First-principles data

HSE06 + spin-orbit coupling gives In0.875Ga0.125As/Al0.25Ga0.75Sb on GaSb(001) an Ec(Al0.25Ga0.75Sb) - Ec(In0.875Ga0.125As) of 1.09 eV, an Ev(In0.875Ga0.125As) - Ev(Al0.25Ga0.75Sb) of -0.424 eV, a calculated bandgap of In0.875Ga0.125As of 0.218 eV and a calculated bandgap of Al0.25Ga0.75Sb of 0.880 eV.

HSE06 + spin-orbit coupling predicts that CdS0.375Se0.5625Te0.0625/Cd0.375Mg0.625Se on ZnTe(001) has an Ec(Cd0.375Mg0.625Se) - Ec(CdS0.375Se0.5625Te0.0625) of 0.652 eV, an Ev(CdS0.375Se0.5625Te0.0625) - Ev(Cd0.375Mg0.625Se) of 0.431 eV, a calculated bandgap of CdS0.375Se0.5625Te0.0625 of 1.43 eV and a calculated bandgap of Cd0.375Mg0.625Se of 2.51 eV.

HSE06 + spin-orbit coupling predicts that Ge/Si0.9375Ge0.0625 on Si0.3125Ge0.6875(001) has an Ec(Si0.9375Ge0.0625) - Ec(Ge) of -0.674 eV, an Ev(Ge) - Ev(Si0.9375Ge0.0625) of 0.653 eV, a calculated bandgap of Ge of 0.699 eV and a calculated bandgap of Si0.9375Ge0.0625 of 0.679 eV.

HSE06 + spin-orbit coupling predicts that InAs/Al0.125Ga0.875As0.1875Sb0.8125 on InP(001) has an Ec(Al0.125Ga0.875As0.1875Sb0.8125) - Ec(InAs) of 0.971 eV, an Ev(InAs) - Ev(Al0.125Ga0.875As0.1875Sb0.8125) of -0.486 eV, a calculated bandgap of InAs of 0.319 eV and a calculated bandgap of Al0.125Ga0.875As0.1875Sb0.8125 of 0.803 eV.

HSE06 + spin-orbit coupling gives the In0.375Ga0.625As0.0625Sb0.9375/InGaSb (In fraction 0.0625) interface on a (001) In0.125Al0.875Sb substrate an Ec(In0.0625Ga0.9375Sb) - Ec(In0.375Ga0.625As0.0625Sb0.9375) of 0.0967 eV, an Ev(In0.375Ga0.625As0.0625Sb0.9375) - Ev(In0.0625Ga0.9375Sb) of -0.0192 eV, a calculated bandgap of In0.375Ga0.625As0.0625Sb0.9375 of 0.246 eV and a calculated bandgap of In0.0625Ga0.9375Sb of 0.324 eV.

HSE06 + spin-orbit coupling predicts that the InGaAs (In fraction 0.875)/AlAsSb (Sb fraction 0.1875) interface on a (001) In0.625Al0.375As substrate has an Ec(AlAs0.8125Sb0.1875) - Ec(In0.875Ga0.125As) of 0.816 eV, an Ev(In0.875Ga0.125As) - Ev(AlAs0.8125Sb0.1875) of 0.254 eV, a calculated bandgap of In0.875Ga0.125As of 0.362 eV and a calculated bandgap of AlAs0.8125Sb0.1875 of 1.43 eV.

a dielectric-dependent hybrid + spin-orbit coupling predicts that the BaTiO3/K0.5Ag0.5TaO3 interface on a (001) SrTiO3 substrate (remark: this method failed a lab check: barrier for electrons) has an Ec(K0.5Ag0.5TaO3) - Ec(BaTiO3) of 0.231 eV.

HSE06 + spin-orbit coupling predicts that the InGaAs (In fraction 0.25)/InAlP (In fraction 0.5) interface on a (001) GaAs substrate has an Ec(In0.5Al0.5P) - Ec(In0.25Ga0.75As) of 0.391 eV, an Ev(In0.25Ga0.75As) - Ev(In0.5Al0.5P) of 0.858 eV, a calculated bandgap of In0.25Ga0.75As of 0.950 eV and a calculated bandgap of In0.5Al0.5P of 2.20 eV.

HSE06 + spin-orbit coupling gives Hg0.5625Zn0.4375Te/MgSe on GaSb(001) an Ec(MgSe) - Ec(Hg0.5625Zn0.4375Te) of 0.882 eV, an Ev(Hg0.5625Zn0.4375Te) - Ev(MgSe) of 1.94 eV, a calculated bandgap of Hg0.5625Zn0.4375Te of 0.539 eV and a calculated bandgap of MgSe of 3.36 eV.

HSE06 + spin-orbit coupling gives Al0.125Ga0.875As/In0.5Al0.5P on GaAs(001) an Ec(In0.5Al0.5P) - Ec(Al0.125Ga0.875As) of 0.0668 eV, an Ev(Al0.125Ga0.875As) - Ev(In0.5Al0.5P) of 0.693 eV, a calculated bandgap of Al0.125Ga0.875As of 1.44 eV and a calculated bandgap of In0.5Al0.5P of 2.20 eV.

HSE06 + spin-orbit coupling gives AlAs0.6875Sb0.3125/InP on InP(001) an Ec(InP) - Ec(AlAs0.6875Sb0.3125) of -0.499 eV, an Ev(AlAs0.6875Sb0.3125) - Ev(InP) of 0.361 eV, a calculated bandgap of AlAs0.6875Sb0.3125 of 1.52 eV and a calculated bandgap of InP of 1.38 eV.

HSE06 + spin-orbit coupling gives the InGaAs (In fraction 0.4375)/AlAsSb (Sb fraction 0.5625) interface on a (001) In0.25Al0.75As substrate an Ec(AlAs0.4375Sb0.5625) - Ec(In0.4375Ga0.5625As) of 0.644 eV, an Ev(In0.4375Ga0.5625As) - Ev(AlAs0.4375Sb0.5625) of -0.105 eV, a calculated bandgap of In0.4375Ga0.5625As of 0.743 eV and a calculated bandgap of AlAs0.4375Sb0.5625 of 1.28 eV.

a dielectric-dependent hybrid + spin-orbit coupling gives LaAl0.25Y0.75O3/KTa0.5Sb0.5O3 on LaScO3(001) (remark: this method failed a lab check: barrier for electrons) an Ec(KTa0.5Sb0.5O3) - Ec(LaAl0.25Y0.75O3) of -2.30 eV.

HSE06 + spin-orbit coupling predicts that the In0.25Al0.75As0.375P0.625/ZnSTe (Te fraction 0.5625) interface on a (110) In0.125Ga0.875As substrate (remark: this method failed a lab check: barrier for electrons) has an Ec(ZnS0.4375Te0.5625) - Ec(In0.25Al0.75As0.375P0.625) of 0.179 eV.

HSE06 + spin-orbit coupling gives In0.75Al0.25As/In0.5625Al0.4375As0.75Sb0.25 on In0.75Al0.25As(001) an Ec(In0.5625Al0.4375As0.75Sb0.25) - Ec(In0.75Al0.25As) of 0.301 eV, an Ev(In0.75Al0.25As) - Ev(In0.5625Al0.4375As0.75Sb0.25) of -0.185 eV, a calculated bandgap of In0.75Al0.25As of 0.851 eV and a calculated bandgap of In0.5625Al0.4375As0.75Sb0.25 of 0.967 eV.

HSE06 + spin-orbit coupling gives the GaAsSb (Sb fraction 0.375)/In0.5Al0.5As0.875Sb0.125 interface on a (001) In0.375Al0.625As substrate an Ec(In0.5Al0.5As0.875Sb0.125) - Ec(GaAs0.625Sb0.375) of 0.0820 eV, an Ev(GaAs0.625Sb0.375) - Ev(In0.5Al0.5As0.875Sb0.125) of 0.376 eV, a calculated bandgap of GaAs0.625Sb0.375 of 0.766 eV and a calculated bandgap of In0.5Al0.5As0.875Sb0.125 of 1.22 eV.

HSE06 + spin-orbit coupling predicts that GaAs0.875Sb0.125/In0.5625Ga0.4375P on GaAs(001) has an Ec(In0.5625Ga0.4375P) - Ec(GaAs0.875Sb0.125) of 0.138 eV, an Ev(GaAs0.875Sb0.125) - Ev(In0.5625Ga0.4375P) of 0.640 eV, a calculated bandgap of GaAs0.875Sb0.125 of 1.06 eV and a calculated bandgap of In0.5625Ga0.4375P of 1.84 eV.

HSE06 + spin-orbit coupling predicts that the ZnMgSe (Zn fraction 0.9375)/InAlP (In fraction 0.125) interface on a (110) GaAs0.4375P0.5625 substrate (remark: this method failed a lab check: barrier for electrons) has an Ec(In0.125Al0.875P) - Ec(Zn0.9375Mg0.0625Se) of -0.167 eV.

HSE06 + spin-orbit coupling predicts that AlP0.5625Sb0.4375/Al0.5Ga0.5As on GaAs(001) has an Ec(Al0.5Ga0.5As) - Ec(AlP0.5625Sb0.4375) of 0.415 eV, an Ev(AlP0.5625Sb0.4375) - Ev(Al0.5Ga0.5As) of 0.307 eV, a calculated bandgap of AlP0.5625Sb0.4375 of 1.23 eV and a calculated bandgap of Al0.5Ga0.5As of 1.96 eV.

HSE06 + spin-orbit coupling gives the InGaAs (In fraction 0.9375)/InAlP (In fraction 0.8125) interface on a (001) In0.75Al0.25As substrate an Ec(In0.8125Al0.1875P) - Ec(In0.9375Ga0.0625As) of 0.706 eV, an Ev(In0.9375Ga0.0625As) - Ev(In0.8125Al0.1875P) of 0.436 eV, a calculated bandgap of In0.9375Ga0.0625As of 0.333 eV and a calculated bandgap of In0.8125Al0.1875P of 1.47 eV.

HSE06 + spin-orbit coupling predicts that the In0.1875Ga0.8125As0.5625P0.4375/AlAs interface on a (001) GaAs substrate has an Ec(AlAs) - Ec(In0.1875Ga0.8125As0.5625P0.4375) of 0.0394 eV, an Ev(In0.1875Ga0.8125As0.5625P0.4375) - Ev(AlAs) of 0.410 eV, a calculated bandgap of In0.1875Ga0.8125As0.5625P0.4375 of 1.52 eV and a calculated bandgap of AlAs of 1.97 eV.

HSE06 + spin-orbit coupling predicts that the Si0.5Ge0.4375Sn0.0625/SiGe (Ge fraction 0.21875) interface on a (001) Si0.75Ge0.25 substrate has an Ec(Si0.78125Ge0.21875) - Ec(Si0.5Ge0.4375Sn0.0625) of -0.108 eV, an Ev(Si0.5Ge0.4375Sn0.0625) - Ev(Si0.78125Ge0.21875) of 0.413 eV, a calculated bandgap of Si0.5Ge0.4375Sn0.0625 of 0.719 eV and a calculated bandgap of Si0.78125Ge0.21875 of 1.02 eV.

HSE06 + spin-orbit coupling gives the SiGe (Ge fraction 0.75)/SiGe (Ge fraction 0.09375) interface on a (001) Si substrate an Ec(Si0.90625Ge0.09375) - Ec(Si0.25Ge0.75) of -0.247 eV, an Ev(Si0.25Ge0.75) - Ev(Si0.90625Ge0.09375) of 0.685 eV, a calculated bandgap of Si0.25Ge0.75 of 0.608 eV and a calculated bandgap of Si0.90625Ge0.09375 of 1.05 eV.

a dielectric-dependent hybrid + spin-orbit coupling predicts that PbTiO3/CaHfO3 on LaAl0.25Sc0.75O3(001) (remark: this method failed a lab check: barrier for electrons) has an Ec(CaHfO3) - Ec(PbTiO3) of 2.85 eV.

HSE06 + spin-orbit coupling predicts that the InAsP (P fraction 0.5625)/InAlAs (In fraction 0.375) interface on a (001) InP substrate has an Ec(In0.375Al0.625As) - Ec(InAs0.4375P0.5625) of 0.607 eV, an Ev(InAs0.4375P0.5625) - Ev(In0.375Al0.625As) of 0.107 eV, a calculated bandgap of InAs0.4375P0.5625 of 0.896 eV and a calculated bandgap of In0.375Al0.625As of 1.61 eV.

a dielectric-dependent hybrid + spin-orbit coupling gives the K0.5Ag0.5NbO3/Ca0.5Pb0.5SnO3 interface on a (001) SrTiO3 substrate (remark: this method failed a lab check: barrier for electrons) an Ec(Ca0.5Pb0.5SnO3) - Ec(K0.5Ag0.5NbO3) of 1.34 eV.

HSE06 + spin-orbit coupling predicts that the Ge/AlAsP (P fraction 0.5625) interface on a (110) GaAs substrate (remark: this method failed a lab check: barrier for electrons) has an Ec(AlAs0.4375P0.5625) - Ec(Ge) of -0.154 eV.

HSE06 + spin-orbit coupling predicts that the GeSn (Sn fraction 0.0625)/Si interface on a (110) Si0.78125Ge0.21875 substrate has an Ec(Si) - Ec(Ge0.9375Sn0.0625) of -0.122 eV, an Ev(Ge0.9375Sn0.0625) - Ev(Si) of 1.10 eV, a calculated bandgap of Ge0.9375Sn0.0625 of 0.0848 eV and a calculated bandgap of Si of 1.06 eV.

HSE06 + spin-orbit coupling predicts that the InP/MgSe interface on a (110) InP substrate (remark: this method failed a lab check: barrier for electrons) has an Ec(MgSe) - Ec(InP) of 0.751 eV.

HSE06 + spin-orbit coupling predicts that the SiGe (Ge fraction 0.84375)/Si interface on a (001) Si substrate has an Ec(Si) - Ec(Si0.15625Ge0.84375) of -0.314 eV, an Ev(Si0.15625Ge0.84375) - Ev(Si) of 0.884 eV, a calculated bandgap of Si0.15625Ge0.84375 of 0.552 eV and a calculated bandgap of Si of 1.12 eV.

HSE06 + spin-orbit coupling gives the InAs/InGaAs (In fraction 0.625) interface on a (001) In0.75Al0.25As substrate an Ec(In0.625Ga0.375As) - Ec(InAs) of 0.0690 eV, an Ev(InAs) - Ev(In0.625Ga0.375As) of 0.0365 eV, a calculated bandgap of InAs of 0.316 eV and a calculated bandgap of In0.625Ga0.375As of 0.421 eV.

HSE06 + spin-orbit coupling gives GaAs0.5P0.5/ZnS0.375Se0.625 on GaAs0.5P0.5(110) (remark: this method failed a lab check: barrier for electrons) an Ec(ZnS0.375Se0.625) - Ec(GaAs0.5P0.5) of -0.327 eV.